According to optB88-vdW//rev-vdW-DF2, an adlayer of chd on Ir(111) (1.61 nm² cell, chd: 1,3-cyclohexadiene) (remark: not checked against measurements; at best metastable in rev-vdW-DF2; a forced packing, past saturation) has an average adsorption energy per adsorbate at a coverage of 4.3 nm⁻² (negative if bound) of -0.89 eV and an average adsorption energy per adsorbate at a coverage of 5.6 nm⁻² (negative if bound) of 0.35 eV. According to RPBE//rev-vdW-DF2, Rh(211) with a 1,5-cyclooctadiene adlayer (1.07 nm² cell, cod: 1,5-cyclooctadiene) (remark: not checked against measurements; a forced packing, past saturation) has an average adsorption energy per adsorbate at a coverage of 3.7 nm⁻² (negative if bound) of 1.30 eV. According to RPBE//rev-vdW-DF2, CO(ads) on Mo(111) (slab cell with a surface area of 1.2 nm²) (remark: the surface itself rearranges; at best metastable in rev-vdW-DF2; lies above a mixture of thinner and denser layers in rev-vdW-DF2) has an average adsorption energy per adsorbate at a coverage of 18.3 nm⁻² (negative if bound) of -0.33 eV. At the optB88-vdW//rev-vdW-DF2 level, CH3* on Al/Ir-terminated IrAl(110) (slab cell with a surface area of 1.02 nm²) (remark: not checked against measurements) shows an average adsorption energy per adsorbate at a coverage of 9.8 nm⁻² (negative if bound) of -1.77 eV, an average adsorption energy per adsorbate at a coverage of 10.8 nm⁻² (negative if bound) of -1.61 eV and an average adsorption energy per adsorbate at a coverage of 11.7 nm⁻² (negative if bound) of -1.46 eV.